According to r2SCAN molecular dynamics, one impact of a neutral 50 eV Ar atom on adsorbate-free Mo(110) (incidence along the surface normal, impact parameter 0.87 Å with respect to first-layer Mo and 0.84 Å with respect to Mo at 2.1 Å depth, surface temperature 0 K, depth counted downward from the top host atom) (remark: one trajectory, not a mean) has an increase in potential energy at t = 0.8 fs of -0.03 eV, an increase in potential energy at t = 5 fs of -0.01 eV, an increase in potential energy at t = 9.2 fs of 0.18 eV, an increase in potential energy at t = 13.4 fs of 1.19 eV, an increase in potential energy at t = 17.7 fs of 8.19 eV and an increase in potential energy at t = 23 fs of 25.20 eV.

At the r2SCAN+rVV10 level, the band of the Mo-Cl stretch of Cl bonded to Mo (mixed with the Hf-O stretch of O bonded to Hf and Mo; Hf-O stretch of OH bonded to two Hf; 2 modes per cell) at the reacting site after the step O-H* + MoO2Cl2 → O-MoO2Cl* + HCl on hydroxylated (1̄11) surface of monoclinic HfO₂ with 2.3 terminal OH/nm² and 2.3 bridging OH/nm² (supercell cross-section 1.3 nm²) (remark: not checked against measurements; the product may have lower forms; less sure, as it couples to atoms that were held) shows an out-of-plane IR intensity per cell of 110 km/mol.

At the BEEF-vdW on rescaled rev-vdW-DF2 geometries level, diffusion of subsurface S toward the stepped Rh(211) surface (initial state: most stable subsurface site down to 2.15 Å, final state: most stable surface site, 1.4 S atoms nm⁻²) (remark: not checked against measurements; a host atom moved far off its site; the saddle leads to a state with a displaced host atom) shows an overall ΔE‡ (no ZPE correction) of 0.26 eV.

At the BEEF-vdW on rescaled rev-vdW-DF2 geometries level, a layer of atomic H on the Si/Ti-terminated C54-TiSi2(131) surface (axes a < b < c, 9.5 H atoms/nm²) (remark: the same calculation in rev-vdW-DF2 missed its lab check on pure metals) shows a mean adsorption energy per H atom relative to gaseous ½ H₂, negative if exothermic of -0.08 eV.

According to GGA-PBEsol, HfO₂ (polar orthorhombic Pca2₁) doped with La on 12.5% of the cation sublattice and charge-balanced by vacancies on 3.12% of O sites (one Hf₂₈La₄O₆₂ quasi-random supercell as a single-domain (001) film, equibiaxial strain of +2%, Voigt axes set with 1 on the long axis and 3 on the polarization vector counted from the fluorite structure) (remark: not checked against measurements; the polar phase is strongly distorted) has a d33,f (clamped film, out-of-plane) of -4.29 pm/V.

At the PBEsol ΔSCF on r2SCAN+rVV10 geometries level, a surface C atom (bonded to 3 Si, and to Si of the adsorbate; 0.1 Å above the adsorbate-free surface's top heavy atom) beside reacted SiCl4 (split into Cl3Si (on C and Si) and Cl (on Si)) on bare 4H-SiC(11-20) (coverage 0.93 per nm²) (remark: its lab check passed, but had no case like this; other products may be lower) shows a C 1s core-level binding energy (CLBE, from the surface's pre-adsorption vacuum level, aligned to one measured peak) of 289.22 eV and a C 1s relative binding energy (substrate line set to zero) of 1.12 eV.

At the r2SCAN on HSE06 geometries level, a complex of a Ge-for-Y substitution and a Ge-for-Y substitution in cubic yttrium(III) oxide (charge +1, spin 1/2, on the Y site with 6 O at a mean 2.28 Å and the Y site with 6 O at a mean 2.28 Å, about C1 symmetry, nucleus: O with 3 Y at 2.17 to 2.23 Å, 2.6 Å from the atom with the most spin) (remark: this charge is never the stable one; in a test radical the isotropic part was over 25% off the all-electron value) shows an isotropic hyperfine parameter a for ¹⁷O of -47.2 MHz and an A_dip(¹⁷O) (A∥ = A_iso + 2A_dip) of -10.9 MHz.

At the ωB97M-V/C-PCM//B3LYP-D4 with no outer waters level, the ligand exchange reaction [CoBr(H₂O)₅]⁺ + Br⁻ → [CoBr₂(H₂O)₄] + H₂O in water (remark: the same calculation in ωB97M-V/SMD missed its lab check) shows a decadic logarithm of the complexation constant at 25 °C of 3.3.

According to HSE06+D3(BJ)//r2SCAN+rVV10, a supported Pd cluster (4 atoms) on clean TiO₂(110) in the rutile structure (most favorable adsorption geometry found, cluster unreacted with the surface) (remark: the same calculation in r2SCAN+rVV10 missed its lab check; depends on the slab's thickness) has a −E_form per atom of the adsorbed cluster, relative to isolated adatoms (positive = stable) of 0.61 eV, an Eb = (E_slab + n E_atom − E_cluster/slab)/n of 2.22 eV and an energy cost of dividing into two surface-bound clusters with 2 and 2 atoms of 1.52 eV.

According to RPBE, NiSi (nickel monosilicide) (space group No. 62) (MnP structure type (b < a < c), uniform triaxial tension) (remark: not well converged with the k-mesh, so an early peak may not be real) has a hydrostatic tensile stress at a mean linear strain of 0.8% of 3.49 GPa, a hydrostatic tensile stress at a mean linear strain of 2% of 8.06 GPa, a hydrostatic tensile stress at a mean linear strain of 4% of 13.9 GPa and a hydrostatic tensile stress at a mean linear strain of 6% of 17.9 GPa.

At the transition-state theory on r2SCAN+rVV10 level, a single Al adatom at an A step (with a square microfacet), with Ta in every second site of its edge, of Al(111) (remark: this method missed its lab check on barriers; a lower route may have been missed; a lower site may have been missed; the adatom is metastable, as it's lower once it enters or rearranges the surface; the added element's arrangement is assumed) shows a ledge-diffusion hop rate per path along the step bottom at 25 °C of 0.00081 s⁻¹, a ledge-diffusion hop rate per path along the step bottom at 100 °C of 1.3 s⁻¹, a ledge-diffusion hop rate per path along the step bottom at 250 °C of 5700 s⁻¹ and a ledge-diffusion hop rate per path along the step bottom at 400 °C of 600000 s⁻¹.

According to RPBE on r2SCAN geometries, Be migration by the vacancy mechanism in MoSi2 (space group I4/mmm) (on Si's site, paired with a vacancy of Si, rich limits set by the pure elements or spontaneous vacancies, ignoring other compounds) (remark: the same calculation in r2SCAN missed its lab check; may not be converged with the cell's size; diffusion in real samples may be far faster) has an activation energy of diffusion with equilibrium vacancies, Mo-rich of 2.42 eV and an activation energy of diffusion with equilibrium vacancies, Si-rich of 3.11 eV.

According to r2SCAN on r2SCAN+rVV10 geometries, a Si atom (bonded to 2 H and I, and to O of the surface) of intact adsorbed SiH2I2 on bare, unpassivated (1̄11) surface of the monoclinic polymorph of ZrO₂ (adsorbate coverage of 0.75 per nm²) (remark: partly dissociated, with a bond stretched by over 18%; at best metastable, as a reacted form is lower) has a ground-state q_Bader(Si) of 2.62 e, a q_Bader(Si) with the core hole (hole charge included) of 1.82 e and a change in adsorbate Bader electron population from the ground state to the core-hole state (overestimates electron transfer) of 0.32.

At the HSE06 level, a complex of a Si-for-Hf substitution and a Ga-for-Hf substitution in ordered Hf₀.₅Zr₀.₅O₂ (space group No. 7) (polar orthorhombic phase, Hf and Zr in alternate (001) planes, charge 0, spin 1/2, about C1 symmetry, nucleus: O with 1 Si at 1.74 Å and 1 Zr at 2.39 Å, with the most spin) (remark: a lower, rearranged state exists) shows a principal component of A(¹⁷O) with the smallest absolute value of 63.2 MHz, a ¹⁷O principal hyperfine coupling constant (middle by magnitude) of 63.6 MHz, a ¹⁷O HFC principal value Aii (greatest in magnitude) of -274 MHz and a core contribution to the ¹⁷O Fermi contact term of 96.2 MHz.

At the PBE0-D3(BJ)/SMD//B3LYP-D4 level, Ge–Si bond oxidation by peracetic acid in water (Ge(OH)₃–SiH₃ cluster model of SiGe) (stepwise oxidative pathway, 1 M etchant, 3 added explicit waters) (remark: this method missed its lab check; ωB97M-V's barriers for Ge and SiGe are far above those from measured etch rates) shows an overall free-energy barrier ΔG‡ (25 °C, largest climb from the reactants or any earlier minimum) of 60.5 kJ mol⁻¹ and a log10(k_Eyring/s⁻¹) per bond at 25 °C with 1 mol/L etchant of 2.2.

According to r²SCAN, antisite In on the P sublattice in InP (indium(III) phosphide) (N↑ − N↓ equivalent to 0 μB at q = +4 and 1 μB at q = +3) (remark: one charge is never the lowest (negative U); one charge would lose its carrier to a band; from an extrapolated curve; such values missed their lab check) has an E(q = +4, Req of q = +3) − E(q = +4, Req of q = +4) of 0.56 eV.